At the WC level, In2GaAs2Sb (P3m1) shows an enthalpy of formation of -0.13 eV atom⁻¹.

At the DFT-LDA level, Ti2Ru4PtAl3 (R3m) shows an enthalpy of formation of -0.88 eV atom⁻¹.

At the GGA-PBE level, tetragonal barium yttrium titanium oxide (Ba2YTi3O8) (P4/mmm) shows an enthalpy of formation of -3.03 eV atom⁻¹.

At the PET-OMat-S (machine-learned potential) level, Sc2InN3 (C2/m) shows an enthalpy of formation of -1.20 eV atom⁻¹.

According to DFT-LDA, rhombohedral PbSnPBi (R3m) has an enthalpy of formation of 0.27 eV atom⁻¹.

According to GGA-PBEsol, trigonal lutetium yttrium oxide (LuYO3) (P3m1) has an enthalpy of formation of -3.67 eV atom⁻¹.

At the r²SCAN level, orthorhombic Pt4GeSi3 (Cmc21) (remark: doubtful: it includes the strain energy of another functional's geometry) shows an enthalpy of formation of -0.63 eV atom⁻¹.

At the PET-OMat-S (machine-learned potential) level, rhombohedral Zn2SbBr (R-3m) shows an enthalpy of formation of -0.17 eV atom⁻¹.